| formula | space group | system | theory | result |
|---|---|---|---|---|
| trigonal W4S5Se3 | P3m1 | at p = 1.5 GPa | HISS+SOC | calculated band gap 0.77 eV |
| La2EuCaMg2 | I4/mmm | - | AM05+U | magnetic moment 1.24 μB per atom |